First-principles data

1. Mg14Ge17N32 (P1): DFT-r2SCAN energy of formation -0.6 eV/atom
2. Hg$_{2}$Al$_{4}$GeSiAs$_{8}$ (Pm): r2SCAN+rVV10 volume 23 Å³/atom